Calculated properties

Q: What does ωB97M-V/SMD//B3LYP-D4 give for the aqueous cleavage of the Si-O bond of Si(CH2Cl)(CH3)2-OSiH3 (a cluster model of a silylated oxide or low-k film) by HF2⁻ (3 further explicit waters, etchant at 1 mol/L, associative path) (remark: this method missed its lab check; in ωB97M-V/SMD it lies below a neighboring minimum, so is no barrier from that side)?
A: The Gibbs energy of the second transition state relative to the separated reactants (Si-O breaks and H transfer, 25 °C) is 69.7 kJ/mol.

Q: What does ωB97M-V/SMD//B3LYP-D4 give for the reaction of H$_{3}$PO$_{4}$ with Hf(OH)F$_{2}$–OHf(OH)$_{3}$ (model compound for HfO$_{2}$) that cleaves the Hf–O linkage in aqueous solution (3 additional explicit water molecules, 1 M etchant, pathway in which the metal first binds the incoming group) (remark: this method missed its lab check; in ωB97M-V/SMD it lies below a neighboring minimum, so is no barrier from that side; includes the metal's uptake of water; the metal may hold too few waters; forms with a further bridge, which can be much lower, were left out)?
A: The Gibbs energy of the second transition state relative to the separated reactants (H transfer, 25 °C) is -131.5 kJ/mol.